Computed values

A neutral missing carbon atom (v(C)) in hexagonal Cr3GaC2 (P6_3/mmc) (48-atom cell, from the pure elements) was studied in PET-OMat-S (machine-learned potential), where its defect formation energy equals 0.36 eV. Within DFT (PBEsol), a neutral missing antimony atom (v(Sb)) (site 2 of 3) in tetragonal Sr2CaPd3Sb4 (P-4m2) (30-atom cell) is found to have a density of states within about 0.4 eV of the Fermi level of 0.420 states/eV per atom.